Computed values

Crystal & Space group & Method & m$_e$* [mₑ] \\
\hline
La2 Se6 Tl3 U1 & C2/m & r2SCAN+rVV10 & 1.40 \\
MgFeSnO4 & Imma & r2SCAN+U & 0.36 \\
trigonal CsSrUCl$_6$ (cesium strontium uranium chloride) & P$\bar{3}$1c, no. 163 & r2SCAN+U & 20.00 \\
triclinic C$_{21}$H$_{17}$ClFN$_3$O$_2$ & P1, no. 1 & r2SCAN+rVV10 & 34.00 \\
trigonal Ba$_3$MnFe$_2$O$_8$ (barium manganese iron oxide) & P$\bar{3}$m1, no. 164 & r2SCAN+U & 3.00 \\
monoclinic Rb$_3$Pr$_2$SmO$_6$ (rubidium praseodymium samarium oxide) & C2/m, no. 12 & r2SCAN & 0.62 \\
orthorhombic Sr$_2$PO$_4$Cl & Pbcm, no. 57 & r2SCAN & 0.51 \\
Na3Al(PO4)2 & C2/m & r2SCAN & 0.50 \\